Computed values

monoclinic C6H4BCl3N2Se (C2/m)
functional: DFT (LDA)
electron effective mass: 3.05 m_e

tetragonal AlSr2NbO6 (P4/mmm), P4/mmm ordered phase, 67% dissimilar pairs
functional: DFT-r2SCAN
energy relative to the P4/mmm order with 33% unlike pairs: -14.54 meV/atom

orthorhombic BaLuAuS2Te (Cmcm)
functional: PET-MAD-S 1.6+D3(BJ) (machine-learned potential)
formation energy: -1.68 eV/atom

K3Ag2AuAs2 (C2/m), +1.2% biaxial strain in the (001) plane
functional: PET-OMat-S (machine-learned potential)
energy relative to the unstrained cell: 0.781 meV/atom
mean in-plane stress, positive in tension: 0.351 GPa

hexagonal VPd3 (P6_3/mmc), -0.75% isotropic strain within the (0001) plane
functional: DFT-r2SCAN
density of states within about 0.2 eV of the Fermi level: 0.635 states/eV per atom
spin polarisation near the Fermi level: 65.32 %
largest spin moment on one atom: 1.385 μB
orbital moment of the most magnetic element: 0.003 μB
energy relative to the unstrained cell: 1.504 meV/atom
mean in-plane stress, positive in tension: -2.713 GPa

hexagonal KBeP (P6_3/mmc)
functional: MACE-MPA-0 (machine-learned potential)
volume: 21.4 Å³/atom

monoclinic Ti2ZrMoSe8 (C2/m), -1.5% isotropic strain within the (100) plane
functional: r2SCAN+rVV10
density of states within about 0.4 eV of the Fermi level: 0.314 states/eV per atom
spin polarisation near the Fermi level: 39.18 %
largest spin moment on one atom: 1.520 μB
energy relative to the unstrained cell: 4.264 meV/atom
mean in-plane stress, positive in tension: -2.032 GPa

tetragonal CsRbPb2Br6 (P4/mmm)
functional: DFT-r2SCAN
hole mass (harmonic mean over directions): 0.174 m_e

tetragonal CaCo2Ge2 (I4/mmm), fixed CaCo2Sn2 cell
functional: DFT-PBEsol
calculated band gap: 0.00 eV

TaGeAs (P4/nmm)
functional: PET-OMat-S (machine-learned potential)
remark: without LO-TO splitting
highest zone-center phonon: 253 cm-1

rhombohedral USn (R-3m), +2.4% uniaxial deformation along [0001]
functional: DFT-r2SCAN
remark: doubtful
energy relative to the unstrained cell: 7.416 meV/atom

scheelite LuNbO4 (I4_1/a)
functional: HSE06+BSE
remark: doubtful
binding energy of the lowest direct exciton: 0.813 eV
energy of the lowest bright exciton: 5.074 eV
refractive index at 589 nm with excitons: 2.221